Simulation summary

According to r2SCAN+rVV10, Cr(CO)6/CoSi2(111), clean surface, Si-Co-Si trilayer termination (coverage 0.91 × 10¹⁴ cm⁻², molecular state) has a net charge of the adsorbed species by Bader partitioning of -0.06 e and an adsorbate-induced work-function shift, Δφ of -0.08 eV.

At the r2SCAN+rVV10 level, the band of the Ru-C stretch of CH2 bonded to C and three Ru (mixed with the skeletal bend at Ru bonded to C and 9 Ru; one mode per cell) at the reacting site before the step Et* + H* → C2H6 (earlier: C2H6 dissociates at a bond to H) on clean Ru(0001) surface (A_cell = 1.0 nm²) (remark: not checked against measurements) shows an absolute IR intensity A per cell (E-field perpendicular to the surface) of 0.1 km/mol.